Simulation summary

Crystal; Symmetry; Theory; Volume [Å³ per atom]
Co2TaSi2; Fmmm, #69; HSE06; 12